Task: estimate the r2SCAN meta-GGA result for a (110)-oriented surface of Pd8Cu (space group No. 139) (17.3 Å film).
Answer: average nearest-neighbor distance ⟨dNN⟩ 2.692 Å, vertical distance between the film's topmost and bottommost nuclei 15.41 Å and shortest interatomic distance 2.675 Å

Q: What does DFT (PBEsol) give for the (010) surface of UAs2 (space group Pnma) (3.8 Å film)?
A: The average nearest-neighbor distance ⟨dNN⟩ is 2.708 Å, the vertical distance between the film's topmost and bottommost nuclei is 2.332 Å and the shortest interatomic distance is 2.708 Å.